Calculated properties

compound & space group & case & theory & calculated bandgap [eV] \\
\hline
MgLaZn & P-62m & (10-10) surface, 6.4 Å film & PBEsol & 0.00 \\